First-principles data

r²SCAN+rVV10 gives the reaction Si-O + HCl → Si-Cl + H-O of one molecule with one Si-O bond in organosilicate glass (SiCOH) with two methyl groups to three Si (modelled as Si27C18O45H54) (at one 1.64 Å bond picked for a low product, with the attacked Si bonded to 3 O and 1 C, and the leaving O to 2 Si at an angle of 140° to the bond) (remark: this method missed its lab check on reaction energies; the glass is a bond-switching model) a reaction energy relative to the gas-phase molecule and the pristine glass (negative = exothermic) of -0.25 eV.